Simulation summary

Within r²SCAN+rVV10, a neutral interstitial O atom (O_i) in CoCu2Al4 in R-3m (28-atom cell) is found to have a density of states within about 0.4 eV of the Fermi level of 0.388 states/eV per atom, a spin polarisation near the Fermi level of -23.75 %, a net spin moment of the cell of 3.687 μB and a largest spin moment on one atom of 1.051 μB.
A Nb substitutional on Ti (Nb_Ti) (site 1 of 5) in TiAl in P3m1 (1 in 20) was studied in DFT (PBEsol), where its density of states within about 0.4 eV of the Fermi level equals 0.874 states/eV per atom.
Within HISS, a neutral N vacancy (site 3 of 5) in Hf8CN7 in P2/m (32-atom cell) is found to have a density of states within about 0.4 eV of the Fermi level of 0.195 states/eV per atom.
A neutral Ne interstitial in Hf3N in P6322 (24-atom cell) was studied in HSE06 hybrid DFT (remark: doubtful: the average over energy may be far from the value at the Fermi level itself, and can even change the other way), where its density of states within about 0.4 eV of the Fermi level equals 0.290 states/eV per atom.
Ti5NbAl6 in Immm was studied in DFT (PBEsol), where its density of states within about 0.4 eV of the Fermi level equals 0.801 states/eV per atom.
Ti15FeIn8N8 in P3m1 was studied in rev-vdW-DF2, where its density of states within about 0.4 eV of the Fermi level equals 0.562 states/eV per atom, its spin polarisation near the Fermi level equals -5.63 % and its largest spin moment on one atom equals 2.291 μB.
Within SG4, a neutral Sn vacancy (site 1 of 2) in La9Co2Sn3 in P-3m1 (28-atom cell) is found to have a density of states within about 0.4 eV of the Fermi level of 1.075 states/eV per atom.
Within OFR2, RuIr7 in Fm-3m is found to have a density of states within about 0.4 eV of the Fermi level of 0.953 states/eV per atom.
Within DFT-LDA, a Si substitutional on Sb (Si_Sb) in Ca3InNSb2 in Immm (1 in 10) is found to have a density of states within about 0.4 eV of the Fermi level of 0.291 states/eV per atom.
Within r²SCAN+SOC, Ta5Nb3C2N2 in P3m1 is found to have a density of states within about 0.4 eV of the Fermi level of 0.369 states/eV per atom.
A Pt substitutional on Nb (Pt_Nb) (site 2 of 2) in NbIr in Pmma (1 in 12) was studied in HSE06 hybrid DFT, where its density of states within about 0.4 eV of the Fermi level equals 0.545 states/eV per atom.
Within HSE06 hybrid DFT, Zr substituting for Al in Ta4AlC3 in P63/mmc (25% Zr) is found to have a density of states within about 0.4 eV of the Fermi level of 0.285 states/eV per atom.